crystal & space group & theory & result \\
\hline
Zn$_3$ScAlO$_6$ & R3m & DFT (r2SCAN) & rigidity modulus 60.3 GPa; E 162 GPa; Poisson ratio 0.35; ρ$_{calc}$ 4.92 g/cm3; K 175 GPa; elastic anisotropy (universal index) 0.25 \\
La$_3$PtSn$_3$ & C2/m & DFT (r2SCAN) & bare plasma frequency ω$_{pl}$ 1.68 eV; rms Fermi velocity ⟨v_F²⟩^(1/2) 2.47 ×10⁵ m/s; figure of merit ρ$_{0λ}$ 52.0 ×10⁻¹⁶ Ω m²; lowest free-carrier plasma energy 1.37 eV; ħω_p (max) 1.83 eV; ρ$_{0λ}$ along the best axis 41.4 ×10⁻¹⁶ Ω m² \\